Compound, Space group, Method, Result
Ca3 Ni2 O14 Si4, "C2/c, No. 15", r2SCAN+U shifted to the HSE06 gap, refractive index at 589 nm (nearly perpendicular to the bc plane) 1.84; refractive index at 589 nm (along b) 1.88; refractive index at 589 nm (at 6° from c) 1.97
lanthanum tin fluoride (La2SnF8), "C2/m, No. 12", r2SCAN shifted to the HSE06 gap, refractive index at 589 nm (at 49° from a) 1.73; refractive index at 589 nm (at 27° from c) 1.75; refractive index at 589 nm (along b) 1.75
Ca2V(HPO4)2(PO4)·H2O, "C2/c, No. 15", r2SCAN+U shifted to the HSE06 gap, refractive index at 589 nm (along a) 1.64; refractive index at 589 nm (along b) 1.68; refractive index at 589 nm (perpendicular to the ab plane) 1.68
zinc tantalum oxide (Zn2Ta2O7), "C2/m, No. 12", r2SCAN shifted to the HSE06 gap, refractive index at 589 nm (at 6° from a) 1.92; refractive index at 589 nm (nearly perpendicular to the ab plane) 1.95; refractive index at 589 nm (along b) 2.01
C6H6BrCdNO3, "P-1, No. 2", r2SCAN+rVV10 shifted to the HSE06 gap, refractive index at 589 nm (nearly perpendicular to the bc plane) 1.59; refractive index at 589 nm (at 40° from c) 1.83; refractive index at 589 nm (at 23° from b) 1.87
NbI3 (niobium(III) iodide), "C2/m, No. 12", r2SCAN+rVV10 shifted to the HSE06 gap, refractive index at 589 nm (at 12° from c) 4.04; refractive index at 589 nm (at 30° from b) 2.29; refractive index at 589 nm (at 32° from a) 2.47
sodium actinium iridium hydride (Na2AcIrH8), "P-3m1, No. 164", r2SCAN shifted to the HSE06 gap, refractive index at 589 nm (across c) 2.12; refractive index at 589 nm (along c) 2.20
magnesium manganese oxide (MgMnO3), "R-3, No. 148", r2SCAN+U shifted to the HSE06 gap, refractive index at 589 nm (across c) 2.37; refractive index at 589 nm (along c) 2.25
Cu1 Ni2 O6 Te1, "P1, No. 1", r2SCAN+U shifted to the HSE06 gap, refractive index at 589 nm (at 62° from b) 2.09; refractive index at 589 nm (at 6° from c) 2.17; refractive index at 589 nm (at 27° from a) 2.21
sodium yttrium bismuth sulfide (Na3YBi2S6), "C2/m, No. 12", r2SCAN shifted to the HSE06 gap, refractive index at 589 nm (perpendicular to the ab plane) 2.67; refractive index at 589 nm (along a) 2.95; refractive index at 589 nm (along b) 2.95
Ag2 O10 P2 U1, "C2/m, No. 12", r2SCAN shifted to the HSE06 gap, refractive index at 589 nm (nearly perpendicular to the bc plane) 1.96; refractive index at 589 nm (along b) 2.80; refractive index at 589 nm (at 3° from c) 2.96
Cl9 Cs2 Rb1 Sb2, "P-3m1, No. 164", r2SCAN+rVV10 shifted to the HSE06 gap, refractive index at 589 nm (across c) 2.13; refractive index at 589 nm (along c) 2.12
KSn2I5, I4/mcm, r2SCAN+rVV10 shifted to the HSE06 gap, refractive index at 589 nm (across c) 2.87; refractive index at 589 nm (along c) 2.65
ordered TlBr0.5Cl0.5, "P4/mmm, No. 123", r2SCAN+rVV10 shifted to the HSE06 gap, refractive index at 589 nm (across c) 2.27; refractive index at 589 nm (along c) 2.26
Cl4 F1 Rb2 V1, "P4/mmm, No. 123", r2SCAN+U+rVV10 shifted to the HSE06 gap, refractive index at 589 nm (across c) 1.69; refractive index at 589 nm (along c) 1.59
C11H13BrN2O2S2, P-1, r2SCAN+rVV10 shifted to the HSE06 gap, refractive index at 589 nm (at 49° from a) 1.60; refractive index at 589 nm (at 9° from b) 2.03; refractive index at 589 nm (at 31° from c) 2.61